First-principles data

Ru(0001) (clean surface), bis(ethylcyclopentadienyl)ruthenium adsorbed on a full inhibitor layer of ethanol (bound by EtOH → C2H5O* + ½ H2; 5.7 per nm²), less one molecule per cell,, 1.57 nm² of surface per supercell by r2SCAN+rVV10 -> min. d(H···H) between adsorbate and inhibitor 2.19 Å, precursor Ru height relative to the top of the undisturbed layer (highest heavy atom) 3.4 Å, Q_Bader(adsorbate) 0.01 e
fluorinated (-111) surface of monoclinic ZrO₂ with 18.0 F atoms per nm², ligand transfer F* + SiHCl(CH3)2 → Cl* + SiHF(CH3)2, which hands Cl to a top Zr atom (originally bonded to 5 F and 3 O), periodic surface cell, 1.33 nm² in area by transition-state theory on r2SCAN+rVV10 (remark: this method missed its lab check on barriers; a lower path may exist; the starting site has a lower form; the surface is metastable, as it has a lower form) -> log10 r (r in s⁻¹ per free site) from the gas phase at 1 Torr, 150 °C -11.9, log10 r (r in s⁻¹ per free site) from the gas phase at 1 Torr, 250 °C -9.6, log10 r (r in s⁻¹ per free site) from the gas phase at 1 Torr, 350 °C -8.0, log10 of the rate coefficient in s⁻¹ for crossing the activation barrier from the adsorbed state, 150 °C -6.8, log10 of the rate coefficient in s⁻¹ for crossing the activation barrier from the adsorbed state, 250 °C -3.1, log10 of the rate coefficient in s⁻¹ for crossing the activation barrier from the adsorbed state, 350 °C -0.6